compound  symmetry  theory  formation enthalpy [eV/atom]
BaPdAl intermetallic  #129  DFT-PBEsol  -0.59
LiZrPt2 intermetallic  #194  DFT-r2SCAN  -0.96
LaZn2Al2 intermetallic  #139  DFT-r2SCAN  -0.51
Cs2Ge2Br3Cl3  #156  r2SCAN+rVV10  -1.38